Calculated properties

Compound  Symmetry  System  Theory  Remark  Result
reactant complex (RC) for the abstraction RhH(CO)4(g) + CF3(g) → Rh(CO)4(g) + CHF3(g)  -  spin-1/2 state  ωB97X-D3(BJ)  -  length of the Rh–H bond that is cleaved in the reaction 1.58 Å; Mayer bond order of the Rh–H bond broken in the reaction 0.78; separation of the carbon and hydrogen atoms between which the reaction forms a bond 3.33 Å; Mayer bond order of the new C–H bond made by the reaction 0.00
beta-Ga2O3  -  As_Ga, charge +1, spin 1/2, on the Ga site with 4 O at a mean 1.84 Å, about Cs symmetry, nucleus: Ga with 6 O at 1.91 to 2.10 Å, 3.52 Å from the atom with the most spin, mean of 2 alike  PBEsol on HSE06 geometries  this charge is never the stable one; the isotropic part lacks core polarization  Fermi contact term for ⁶⁹Ga 47.7 MHz; ⁶⁹Ga anisotropic hyperfine parameter b (A∥ = a + 2b) 2.40 MHz
the reaction MoO2(CH3C(O)CHC(CH2)O)(acac)* → MoO2(acac)* + CH3C(O)CHC(CH2)O* on Mo(111)  -  acac: acetylacetonate  rev-vdW-DF2  this method puts whole depositions too far uphill  reaction energy for separately adsorbed reactants and products -0.38 eV
F–H bond scission of HF* to F* + H* over Rh(100)  -  -  rev-vdW-DF2  -  F–H distance in the transition state, breaking bond 1.27 Å; imaginary frequency of the transition state (magnitude, rigid slab) 1038 cm^-1; Bader charge on the adsorbate in the transition state (net) -0.36 e; ZPE correction to E_a,fwd -0.15 eV
amorphous In-Ga oxide (In:Ga = 3:1)  -  O atom (bonded to 3 In; 3.54 Å from the defect) at interstitial H (charge -1; as H on metal; nearest metals In at 2.0 Å, In at 2.1 Å, In at 2.1 Å, In at 2.4 Å and In at 4.0 Å)  r²SCAN  not checked against measurements; a learned potential made the glass; usually not the lowest form at this charge; without the cell's charged background, about 0.2 eV higher per unit of positive charge; with the core hole its sign may differ  initial-state O 1s core-level shift (CLS) from the mean O binding energy in the defect-free film -0.51 eV; initial-state chemical shift of the O 1s XPS binding energy from the same atom's defect-free value -0.14 eV
the reaction CH3CH2I* → CH2CH2I* + H* on Ir(111) precovered with 7.8 Cl per nm²  -  1.03 nm² cell  harmonic transition-state theory on r2SCAN+rVV10//rev-vdW-DF2  the same calculation in rev-vdW-DF2 missed its lab check on clean surfaces' barriers; the barrier may be too high, as the path starts above the reactants' lowest state; the layer rearranges into a higher form than its reference, and a lower one may exist; the search may have missed a lower arrangement of the layer  lg(k_fwd/s⁻¹) at 200 °C -0.2; lg(k_fwd/s⁻¹) at 300 °C 2.0; lg(k_fwd/s⁻¹) at 400 °C 3.5; log10 of the reverse rate coefficient in s⁻¹ per surface site at 300 °C, for unit coverages of the reacting species 11.8; base-10 logarithm of the reaction probability per incident gas molecule at 300 °C, if not blocked by the layer -10.1
a-InGaZnO (In:Ga:Zn = 3:1:2)  -  Ga atom (bonded to 4 O; 3.66 Å from the defect) at an O vacancy holding one H (charge +1; as H on metal; the missing O was bonded to 1 In and 2 Zn; nearest metals Zn at 1.9 Å, Zn at 2.0 Å, In at 2.1 Å, In at 3.3 Å and Ga at 3.4 Å)  r²SCAN  not checked against measurements; a learned potential made the glass; without the cell's charged background, about 0.2 eV higher per unit of positive charge; with the core hole its sign may differ  initial-state Ga 1s core-level shift (CLS) from the mean Ga binding energy in the defect-free film 0.48 eV; initial-state chemical shift of the Ga 1s XPS binding energy from the same atom's defect-free value 0.07 eV
fluorinated monoclinic HfO2(-111) surface at a F coverage of 18.3 nm⁻²  -  ligand transfer F* + SiCl(CH3)3 → Cl* + SiF(CH3)3, which hands Cl to a top Hf atom (originally bonded to 5 F and 3 O), 1.31 nm² supercell  RPBE//r2SCAN+rVV10  not checked against measurements; a surface atom is also pulled from its site; the starting site has a lower form; the surface is metastable, as it has a lower form  final-state energy before desorption, relative to the separated reactants 0.52 eV
surface reaction SiH4* → SiH3* + H* over NiSi(111) (Ni/Si termination) at a Me-amd coverage of 1.9 per nm²  -  1.54 nm² cell, Me-amd: N,N'-dimethylacetamidinate  rev-vdW-DF2  this method missed its lab check on clean surfaces' barriers; the search may have missed a lower arrangement of the layer; the clean surface's cell may differ in width; the clean surface's value is doubtful; it binds differently on the clean surface  TS energy shift, covered minus clean surface, gas-referenced 0.10 eV
C54-type TiSi2(001), clean and reconstructed, after N adsorption at 3.8 nm⁻²  -  reaction 1/2 N2(g) → N(surface), 1.57 nm² supercell  RPBE//r2SCAN+rVV10  not checked against measurements; a rebuilt layer, which a real surface needn't reach  cumulative average reaction energy up to this coverage, starting from zero -1.05 eV; coverage-averaged reaction energy, 0.6 nm⁻² → this coverage -1.07 eV
clean c-TaN(100) with a distorted structure  -  surface Ta atom (bonded to 5 N, and to F of the adsorbate; 0.7 Å below the adsorbate-free surface's top heavy atom; one of 3 alike) beside intact adsorbed SiF4, adsorbed at a surface density of 0.65 × 10¹⁴ per cm²  r2SCAN ΔSCF on r2SCAN+rVV10 geometries  its lab check passed, but had no case like this; the thin slab distorts; the surface is metastable, as it has a lower form; partly dissociated, with a bond stretched by over 18%; the slab is probably too thin, so it may be 0.4 eV off; its calibration, in a metal, may not carry over  Ta 4f7/2 core-level binding energy relative to E_F (calibrated against one experimental peak) 24.06 eV
bare a-Al2O3  -  one impact of a neutral 25 eV Ar atom, normally incident, aimed 0.83 Å from O at depth 1.5 Å and 1.21 Å from Al at depth 1.9 Å, substrate temperature 0 K, depths relative to the highest substrate atom, negative above it  r2SCAN molecular dynamics  one trajectory, not a mean; a learned potential made the glass  E_k(slab) after 248.6 fs 6.81 eV
Cr at the Cu/TiN coincidence phase boundary with (111) planes facing each other and Ti-terminated TiN  -  solute coverage 1 atom per 0.66 nm², 4:3 coincidence cell, 30° rotation, TiN strained -2.4% and -2.4%  r²SCAN  not checked against measurements; an idealized interface, with no sites tried inside the TiN  min E_seg vs. substitutional solute in bulk Cu (E_seg < 0: segregation favored) -0.11 eV
IrO2  P42/mnm  phosphorus hopping between interstitial positions  r2SCAN+rVV10 on rescaled r2SCAN geometries  not checked against measurements; reaching this path from the most stable site may cost more  [001] migration barrier ΔE_mig without zero-point vibrational energy (ZPVE) 2.31 eV; migration energy E_m along [001] including r2SCAN ZPE 2.24 eV
cubic diamond (C)  -  Mg_C–O_C center, charge -1, spin 1/2, about Cs symmetry, nucleus: C with 4 C at 1.50 to 1.56 Å, 1.5 Å from the atom with the most spin  r2SCAN on HSE06 geometries  in a test radical the isotropic part was over 25% off the all-electron value  A_iso(¹³C) -21.8 MHz; dipolar part of the ¹³C hyperfine interaction, (A∥ − A_iso)/2 -0.67 MHz
amorphous oxide of In and Zn in the atomic ratio 5:1  -  O atom (bonded to 3 In; to 4 In without the defect; 2.88 Å from the defect) at an O vacancy holding one H (charge -1; as H on metal; the missing O was bonded to 4 In; nearest metals In at 1.7 Å, In at 2.4 Å, In at 2.4 Å, In at 2.8 Å and Zn at 3.4 Å)  r²SCAN  not checked against measurements; a learned potential made the glass; metals trap two of the electrons, and in HSE06 such forms are almost never as stable as charge +1; without the cell's charged background, about 0.2 eV higher per unit of positive charge; with the core hole its sign may differ  initial-state O 1s core-level shift (CLS) from the mean O binding energy in the defect-free film -0.03 eV; initial-state chemical shift of the O 1s XPS binding energy from the same atom's defect-free value -0.38 eV